Calculations on LaPd8 (space group I4/mmm) with r2SCAN (remark: metallic, and in good metals electrons carry most of the heat) yield a K/G of 4.15, a longitudinal wave velocity of 4.16 km s⁻¹, a transverse speed of sound of 1.78 km s⁻¹, a Debye velocity of 2.01 km s⁻¹, a Debye temperature θD of 235 K and a κ_min of 0.66 W m⁻¹ K⁻¹.
With r2SCAN, we obtain for rhombohedral Ba2BiSbO6 a principal component of the electric field gradient at the oxygen site of 9.23 ×10²¹ V/m², a (Vxx − Vyy)/Vzz at the O site of 0.04, an absolute value of eQV_zz/h at the oxygen nucleus of 5.71 MHz and a position of the highest-frequency peak in the oxygen NQR spectrum of 1.71 MHz.
Calculations on Cd4ZnO5 (space group #79) with r2SCAN yield a density of states effective mass for electrons of 0.15 m₀, a 300 K effective density of conduction-band states NC of 1.5e+18 cm⁻³, a hole effective mass mp* of 1.1 m₀, a valence band DOS mass of 4.5 m₀, a NV (300 K) of 2.4e+20 cm⁻³ and an energy spacing of the two uppermost valence bands of 0.02 eV.
With r2SCAN, we obtain for Ca2LaScS4 (space group #10) an interband contribution to ε2 at 0.5 eV of 3.0, an interband contribution to ε2 at 0.75 eV of 2.3, an interband contribution to ε2 at 1 eV of 6.1, an interband contribution to ε2 at 1.25 eV of 3.9, an interband contribution to ε2 at 1.5 eV of 2.3 and an interband contribution to ε2 at 2 eV of 1.5.
With HSE06, we obtain for Ca2MnSbO6 (space group #2) a theoretical Eg of 2.38 eV.
Calculations on Sr2CoPoO6 (space group #14) with r2SCAN+U yield a magnitude of the spin contribution to the cobalt magnetic moment in the presence of SOC of 2.56 μB.
Calculations on Sc3Ni2Ag3 (space group P-62m) with r2SCAN yield an interband contribution to ε2 at 0.5 eV of 77, an interband contribution to ε2 at 0.75 eV of 44, an interband contribution to ε2 at 1 eV of 35, an interband contribution to ε2 at 1.25 eV of 24, an interband contribution to ε2 at 1.5 eV of 19 and an interband contribution to ε2 at 2 eV of 14.
With r2SCAN, we obtain for YPt4 (space group Imma) a mean Y Bader volume of 12.5 Å^3 and a mean Pt Bader volume of 18.3 Å^3.